- La$_{2}$RuAlO$_{6}$ in P4/mmm, pressurized to 12 GPa: DFT-PBEsol ρ$_{calc}$ 7.677 g/cc, average distance from each atom to its closest neighbor 2.022 Å, mean distance between the La site and its first-shell neighbors 2.660 Å
- Mo₂VReS₈ in Pmm2, No. 25, -1.2% (010) biaxial strain: r2SCAN+D3(BJ) volume per atom 16.9 A^3/atom
- Co$_{2}$NiCu$_{2}$ in P3m1: DFT-r2SCAN net magnetization 0.85 μB/atom
- Sb$_{3}$Se$_{4}$Br in C2/m: DFT-PBEsol volume per atom 26.6 A^3/atom
- MgCd$_{2}$SnO$_{4}$ in Amm2, uniaxial strain ε = -1% along [010]: LAK hole eff. mass (directional harmonic avg.) 0.650 m_0
- Pb2TiSnO6 in P4/mmm, P4/mmm order with 33% unlike pairs: optB88-vdW energy relative to the Fm$\bar{3}$m ordering 19.30 meV per atom
- HfTaGe2 in P4/mmm: TPSS formation enthalpy -0.25 eV/atom
- VNbS$_{4}$ in Pmma: DFT-PBE DOS near E$_{F}$ (about ±0.4 eV) 0.575 states/eV per atom, Voigt–Reuss–Hill shear modulus 16.51 GPa, aggregate Young's modulus Y (VRH) 42.29 GPa
- CoPt$_{2}$NiSi$_{4}$ in Pm, uniaxial strain ε = -2% along [001]: DFT-PBE volume per atom 13.5 A^3/atom
- MnAsTe$_{3}$ in C2/m: rev-vdW-DF2 DOS near E$_{F}$ (about ±0.2 eV) 0.548 states/eV per atom, maximum local spin moment 2.658 μ_B
- Sb2Se2Te in R-3m, +2% biaxial strain in the (0001) plane: HSE06@PBE calculated minimum direct band gap 0.416 eV
- K$_{2}$NaGaAs$_{2}$ in Ibam, -3% biaxial strain parallel to (001), zero out-of-plane strain: DFT-PBEsol elastic strain energy 9.774 meV per atom, average in-plane stress (tensile positive) -1.992 GPa
- FeSi-type OsSi in P213, -1% biaxial strain in the (111) plane: DFT-PBE elastic strain energy 4.048 meV per atom, average in-plane stress (tensile positive) -4.768 GPa
- Ca$_{2}$Fe$_{3}$O$_{5}$ in C2/m: PBE+U volume per atom 12.4 A^3/atom
- ordered Zr$_{0.5}$Hf$_{0.5}$O$_{2}$ in P2$_{1}$: DFT-PBE (remark: doubtful) hole eff. mass (directional harmonic avg.) 2.469 m_0
- ZnSiSb$_{2}$ in P3m1, uniaxial strain ε = +1.2% along [0001]: DFT-PBE DOS near E$_{F}$ (about ±0.2 eV) 0.312 states/eV per atom, elastic strain energy 1.056 meV per atom, axial stress under uniaxial loading (tensile positive) 1.002 GPa